First-principles data

With r2SCAN, we obtain for MnCaC2O6 (space group R-3, rhombohedral) an electron effective mass m* of 1.54 m₀.
With PBE, we obtain for double perovskite WMgSr2O6 (space group I4/m, tetragonal) (-3% biaxial strain parallel to (001)) (remark: doubtful) an electron effective mass m* of 1.32 m₀.
Calculations on Ge2Si (space group Imm2, orthorhombic) (pressure: 4 GPa) with PBEsol (remark: doubtful) yield an electron effective mass m* of 0.25 m₀.
With PBEsol, we obtain for Sc2F3Cl3 (space group P-6m2, hexagonal) an electron effective mass m* of 1.52 m₀.
Calculations on AlGa2As3 (space group P63mc, hexagonal) with PBEsol+D3(BJ) yield an electron effective mass m* of 0.06 m₀.
With rev-vdW-DF2, we obtain for ordered W0.25Mo0.75Te2 (space group Imm2, orthorhombic) (+1% biaxial strain parallel to (010)) (remark: doubtful) an electron effective mass m* of 0.51 m₀.
With GLLB-SC, we obtain for LiGeTaO5 (space group C2/c) (remark: doubtful) an electron effective mass m* of 0.84 m₀.
Calculations on AlIn2N3 (space group Cmc21, orthorhombic) (+1.5% biaxial strain parallel to (100)) with PBEsol+D3 yield an electron effective mass m* of 0.10 m₀.
With LDA, we obtain for ordered InSe0.5S0.5 (space group P-6m2, hexagonal) an electron effective mass m* of 0.07 m₀.
With PBEsol, we obtain for SnTe (space group P63/mmc, hexagonal) (remark: doubtful: the gap is so narrow that the bands may be inverted) an electron effective mass m* of 1.15 m₀.
With revPBE, we obtain for Al2GeSiO7 (space group Cm, monoclinic) an electron effective mass m* of 0.45 m₀.
With PBE+D3(BJ), we obtain for GaCuBr4 (space group C2/m, monoclinic) (remark: doubtful) an electron effective mass m* of 0.45 m₀.
With rSCAN, we obtain for WCa3O6 (space group R-3, rhombohedral) an electron effective mass m* of 1.68 m₀.
With PBEsol, we obtain for SrCaGa2H2F8 (space group I4/mmm) (+1% biaxial strain in the (100) plane) (remark: doubtful) an electron effective mass m* of 2.98 m₀.
Calculations on AlLuSc2O6 (space group P-6m2, hexagonal) (pressure: 16 GPa) with LDA yield an electron effective mass m* of 0.53 m₀.
Calculations on ordered Sn0.1Si0.4Ge0.5 (space group I-4, tetragonal) (uniaxial strain ε = -1.6% along [001]) with LDA yield an electron effective mass m* of 0.26 m₀.
Calculations on CaMg2Sb2 (space group P-3m1) with PBEsol yield an electron effective mass m* of 0.30 m₀.
Calculations on ordered Cs0.5Li0.5S (space group P3m1, trigonal) with PBE yield an electron effective mass m* of 0.57 m₀.
Calculations on ordered Mg0.5Zn0.5Cl2 (space group P-4m2, tetragonal) (uniaxial strain ε = -2% along [110]) with r²SCAN+D3(BJ) yield an electron effective mass m* of 0.45 m₀.
Calculations on BiAu2SbS4 (space group Cc, monoclinic) with PBE (remark: doubtful) yield an electron effective mass m* of 0.85 m₀.
Calculations on ordered Ba0.5Sr0.5HfO3 (space group Fm-3m, cubic) with PBEsol yield an electron effective mass m* of 0.45 m₀.
With LDA+SOC, we obtain for NaICl2 (space group R-3m, rhombohedral) an electron effective mass m* of 0.80 m₀.
With PBE, we obtain for TaBiBa2O6 (space group R-3, rhombohedral) (-1% biaxial strain parallel to (0001)) an electron effective mass m* of 0.49 m₀.
Calculations on MnCuRbS2 (space group I-4m2, tetragonal) (+0.5% biaxial strain parallel to (100)) with PBEsol yield an electron effective mass m* of 0.86 m₀.
With r²SCAN+rVV10, we obtain for PbZrBa2O6 (space group Fm-3m, cubic) (+1.5% biaxial strain parallel to (111)) an electron effective mass m* of 0.37 m₀.
Calculations on Ga4Al2P3Sb3 (space group P-4m2) (-2.4% uniaxial strain along [110]) with PBE (remark: doubtful: the gap is so narrow that the bands may be inverted) yield an electron effective mass m* of 0.05 m₀.
Calculations on ordered Al0.25Ga0.75BNP (space group P-6m2, hexagonal) ((0001) in-plane biaxial strain of +3%, no out-of-plane cell relaxation) with PBE+D3(BJ) (remark: doubtful: the gap is so narrow that the bands may be inverted) yield an electron effective mass m* of 0.12 m₀.
Calculations on wurtzite AlSb with AM05 yield an electron effective mass m* of 0.15 m₀. In the lab, AlSb (zincblende, F-43m) shows an electron mass of 0.39 m_e.
With SCAN, we obtain for ordered Hf0.25Ti0.75O2 (space group Pm, monoclinic) an electron effective mass m* of 1.75 m₀.
With PBEsol, we obtain for Ca2BaF6 (space group P-3m1, trigonal) an electron effective mass m* of 0.52 m₀.
With vdW-DF-cx, we obtain for Mg2PCl (space group R3m, rhombohedral) (remark: doubtful: the gap is so narrow that the bands may be inverted) an electron effective mass m* of 0.18 m₀.
With PBEsol, we obtain for TiCa3O5 (space group I4/mcm, tetragonal) (remark: doubtful) an electron effective mass m* of 1.66 m₀.